- 2H-PbI2 [P-3m1], sheet, 1 layer: r2SCAN+D3(BJ) directional harmonic mean hole mass ⟨1/m$_{h}$*⟩⁻¹ 1.205 m_e
- B12AsP [R3m]: PBEsol+D3(BJ) (remark: doubtful) directional harmonic mean hole mass ⟨1/m$_{h}$*⟩⁻¹ 0.732 m_e
- Föppl-structure LiO: DFT (PBE) directional harmonic mean hole mass ⟨1/m$_{h}$*⟩⁻¹ 3.065 m_e
- double perovskite LiLa$_{2}$TaO$_{6}$: DFT (PBEsol) (remark: doubtful) directional harmonic mean hole mass ⟨1/m$_{h}$*⟩⁻¹ 1.465 m_e